First-principles data

LC-ωPBE-D3(BJ)/SMD//B3LYP-D4 gives the reaction in water of the OH⁻ anion with the silicon nitride model compound Si(NH2)3-NHSi(OH)3 to break the Si–N bond (3 further explicit waters, etchant at 1 mol/L, associative path) (remark: this method missed its lab check; in ωB97M-V/SMD it lies below a neighboring minimum, so is no barrier from that side) a free energy of the second transition state (2 hydrogen transfers) with respect to the isolated reactants at 25 °C of 34.0 kJ mol⁻¹ and a Gibbs free energy of the fourth transition state (H transfer) relative to the separated reactants at 25 °C of 0.6 kJ mol⁻¹.
PBEsol (partly with r2SCAN force constants) + T-matrix and Boltzmann transport predicts that N-site As in wurtzite gallium nitride (neutral, averaged over directions) (remark: the same calculation in r2SCAN missed its lab check) has a critical defect concentration for a 10% drop in κL at room temperature of 6.8e+18 cm⁻³ and a critical defect concentration for a 50% drop in κL at room temperature of 1.1e+20 cm⁻³.